Simulation summary

At the SevenNet-l3i5 (machine-learned potential) level, a Cl atom occupying an O lattice site in Bi₂Sr₅O₂ [P4/mmm] (1 in 8) shows an energy of substitution of 1.63 eV.

At the HSE06 level, La12Ag2AuZn6Al3 [C2/m] (remark: doubtful: it includes the strain energy of another functional's geometry) shows an E_form of -0.39 eV per atom.